Simulation summary

LDA predicts that the (100) surface plane of TiNiSi [P4/nmm, #129] (9.0-Å-thick slab) has a computed band gap of 0.00 eV.